{"compound": "hexagonal Al6Au3Sr2", "space_group": "P-62m, No. 189", "system": "(10-10) face, 6.9 Å thick", "method": "PBEsol", "electron work function [eV]": 3.54}
{"compound": "tetragonal Fe4Hf5Nb", "space_group": "P4/mmm, No. 123", "system": "(101) face, 6.1 Å thick", "method": "HSE06", "electron work function [eV]": 3.94}
{"compound": "Hf3PtS4Te4", "space_group": "P2/m", "system": "sheet, 2 layers", "method": "MS-PBEl", "electron work function [eV]": 4.80}
{"compound": "orthorhombic Al5Cu2Ni3", "space_group": "Cmmm, No. 65", "system": "(100) face, 8.1 Å thick", "method": "SG4", "electron work function [eV]": 4.67}
{"compound": "rhombohedral C4NbTa2V", "space_group": "R-3m, No. 166", "system": "(11-20) face, 7.7 Å thick", "method": "r2SCAN+SOC", "electron work function [eV]": 3.90}
{"compound": "tetragonal Hf4N4Sc", "space_group": "I4/m, No. 87", "system": "(001) face, 9.0 Å thick", "method": "r2SCAN+D3(BJ)-ATM+SOC", "electron work function [eV]": 2.53}
{"compound": "BaCaCu2Si2", "space_group": "P-3m1", "system": "(11-20) surface, 6.1 Å film", "method": "vdW-DF3-opt1", "electron work function [eV]": 3.21}
{"compound": "Ag2CrO2", "system": "(10-10) film, about 10 Å thick, with Au for the outermost Ag", "method": "HSE06", "remark": "doubtful", "electron work function [eV]": 5.11}
{"compound": "monoclinic CMo2N3Nb2", "space_group": "P2/m, No. 10", "system": "(110) face, 10.2 Å thick", "method": "r2SCAN", "electron work function [eV]": 3.76}
{"compound": "orthorhombic AlLa2Si", "space_group": "Amm2, No. 38", "system": "(010) face, 6.7 Å thick", "method": "HISS+SOC", "electron work function [eV]": 3.23}
{"compound": "orthorhombic Ca3CuRh", "space_group": "Pmmn, No. 59", "system": "(001) face, 12.9 Å thick", "method": "GAM", "electron work function [eV]": 3.13}
{"compound": "Al5Ni", "system": "thin film exposing the (110) face, approximately 8 Å thick, with Ti on the outermost Al sites", "method": "r2SCAN", "remark": "doubtful", "electron work function [eV]": 4.15}
{"compound": "orthorhombic InPd2", "space_group": "Pnma, No. 62", "system": "(010) face, 10.4 Å thick", "method": "r2SCAN", "electron work function [eV]": 4.52}
{"compound": "Al3NbRh2", "system": "thin film exposing the (110) face, ca. 8 Å thick, in the ordered crystal's own setting, outermost Al sites occupied by Cu", "method": "PBEsol", "electron work function [eV]": 4.62}
{"compound": "hexagonal IrScSn", "space_group": "P-62m, No. 189", "system": "(10-10) face, 13.0 Å thick", "method": "r2SCAN", "electron work function [eV]": 4.11}
{"compound": "EuAgSeF", "space_group": "P4/nmm", "system": "(101) surface, 11.1 Å film", "method": "PBEsol", "remark": "doubtful", "electron work function [eV]": 3.74}
{"compound": "In2Pt", "system": "thin film exposing the (101) face, approximately 11 Å thick, with Al on the outermost In sites", "method": "r2SCAN", "electron work function [eV]": 4.47}
{"compound": "CrAl", "space_group": "Pnma", "system": "(010) surface, 4.1 Å film", "method": "r2SCAN", "remark": "doubtful", "electron work function [eV]": 4.63}
{"compound": "ordered NbW0.5Mo0.5", "system": "thin film exposing the (110) face, roughly 9 angstroms thick", "method": "MS0", "electron work function [eV]": 4.52}
{"compound": "Pd2Al", "space_group": "Pnma", "system": "(001) surface, 3.9 Å film", "method": "r2SCAN+rVV10", "electron work function [eV]": 4.55}
{"compound": "monoclinic CN3Ti4", "space_group": "P2/c, No. 13", "system": "(010) face, 12.0 Å thick", "method": "HSEsol", "electron work function [eV]": 2.93}
{"compound": "trigonal N4Nb3V", "space_group": "P3m1, No. 156", "system": "(11-20) face, 4.7 Å thick", "method": "PBEsol", "electron work function [eV]": 3.59}
{"compound": "FePd2Zn", "system": "thin film exposing the (110) face, roughly 8 angstroms thick", "method": "r2SCAN", "electron work function [eV]": 4.62}
{"compound": "tetragonal AlPd4Sc5", "space_group": "P4/mmm, No. 123", "system": "(110) face, 4.6 Å thick", "method": "r2SCAN", "electron work function [eV]": 3.48}
{"compound": "Rh2Pt", "space_group": "P-3m1", "system": "(0001) surface, 6.6 Å film", "method": "TM", "electron work function [eV]": 5.19}
{"compound": "hexagonal Au2InLa3Mg3", "space_group": "P-62m, No. 189", "system": "(10-10) face, 6.5 Å thick", "method": "PBEsol", "electron work function [eV]": 2.85}
{"compound": "tetragonal AuLaPdSn2", "space_group": "P4/nmm, No. 129", "system": "(100) face, 4.6 Å thick", "method": "HSE12", "electron work function [eV]": 4.24}
{"compound": "hexagonal Al3Cu2NiZr3", "space_group": "P-62m, No. 189", "system": "(10-10) face, 5.6 Å thick", "method": "LDA", "electron work function [eV]": 3.62}
{"compound": "monoclinic Ag2InSr2", "space_group": "C2/c, No. 15", "system": "(100) face, 5.1 Å thick", "method": "r2SCAN", "electron work function [eV]": 2.40}
{"compound": "monoclinic Pt3Ti2Zn", "space_group": "C2/m, No. 12", "system": "(100) face, 8.2 Å thick", "method": "r2SCAN+rVV10", "electron work function [eV]": 4.22}
{"compound": "tetragonal CoMo2Ni", "space_group": "I4/mmm, No. 139", "system": "(100) face, 7.4 Å thick", "method": "PBEsol", "electron work function [eV]": 4.43}
{"compound": "tetragonal Rh4Ru", "space_group": "I4/m, No. 87", "system": "(001) face, 5.7 Å thick", "method": "rVV10", "electron work function [eV]": 5.17}